First-principles data

Crystal & Space group & Case & Functional & Mean radial shift ⟨Δr⟩ of the defect's first neighbours (negative if inward) [angstrom] & Maximum host-atom displacement [angstrom] \\
\hline
Ti2TaC2N & P-3m1 & neutral N-on-C antisite, 24-atom cell & DFT-r2SCAN & 0.019 & 0.022 \\